Q: What does derived from HSE06, and from the study of doping limits (r2SCAN+rVV10, against HSE06's band edges) give for wurtzite-derived Zn2PN3?
A: The energy span from the hole-doping limit to the electron-doping limit is 3.00 eV.

Task: estimate the DFT-r2SCAN result for Mn2Se3 (C2/m).
Answer: magnetization M 1.60 Bohr magnetons per atom

Q: What does DFT-r2SCAN give for DyZnPO (R-3m)?
A: The E_f is -2.11 eV atom⁻¹.

Task: estimate the r2SCAN+U result for VCu16Sr7O24 (P1).
Answer: bulk modulus 101 GPa